DFT results

Compound	Symmetry	Theory	Remark	Result
C₁₈H₁₆N₂O₄	P1̄	r2SCAN	doubtful	electron effective mass m* 3.11 m_e
lutetium indium sulfide LuInS₃	Cmc2₁	r2SCAN-L	doubtful: it includes the strain energy of another functional's geometry	E_f -1.5 eV atom⁻¹